DFT results

## CuCdAlTe3 (Cm)
r2SCAN results
atomic volume: 29.8 A^3/atom

## NiUSb$_{2}$ (P4/nmm)
r2SCAN results
remark: not the ground state; doubtful
atomic volume: 22.3 A^3/atom

## Cs2Cu2ZrTe4 (C222), -0.75% biaxial strain in the (001) plane
r2SCAN results
atomic volume: 33.9 A^3/atom

## Nb$_{3}$V$_{3}$Ge$_{2}$Si (P$\bar{6}$2m), at 5 GPa
CHGNet 0.3.0 (machine-learned potential) results
atomic volume: 14.9 A^3/atom

## RhNiAgRu3 (Amm2)
r2SCAN results
atomic volume: 13.9 A^3/atom

## MnGaCu$_{2}$Se$_{4}$ (C2)
CHGNet 0.3.0 (machine-learned potential) results
atomic volume: 22.4 A^3/atom

## Y3Rh2ZnAu2 (Ama2)
r2SCAN results
atomic volume: 20.6 A^3/atom

## RhHgSi$_{2}$ (P4/nmm)
r2SCAN results
atomic volume: 16.4 A^3/atom

## BeAg2HfS4 (I-42m)
PBEsol results
atomic volume: 20.4 A^3/atom

## ordered Sn$_{0.25}$Ge$_{0.75}$Te (R$\bar{3}$m)
PBEsol results
atomic volume: 27.0 A^3/atom

## InAuGeSe$_{4}$ (I$\bar{4}$)
r2SCAN results
atomic volume: 26.3 A^3/atom

## Cu$_{3}$ZnMg$_{2}$Sr$_{2}$Si$_{4}$ (Cm)
WC results
atomic volume: 18.3 A^3/atom

## RbLiCdSe2 (I-4m2)
SevenNet-0 (machine-learned potential) results
atomic volume: 28.2 A^3/atom

## Zn4SSeTe2 (C2/m)
SevenNet-0 (machine-learned potential) results
atomic volume: 21.1 A^3/atom

## SbGa$_{3}$Se$_{4}$Te$_{2}$ (Cm)
r2SCAN results
atomic volume: 29.9 A^3/atom

## MgRh2Zn3Si2 (P3m1)
r2SCAN results
atomic volume: 14.9 A^3/atom